yttrium aluminum garnet (Y3Al5O12), Be dopant on an Y site by hybrid DFT (HSE06) (remark: this charge state isn't settled) -> nearest-neighbor Be-O distance (charge state -1) 1.59 angstrom, beryllium displacement from the lattice site in the -1 charge state 1.28 angstrom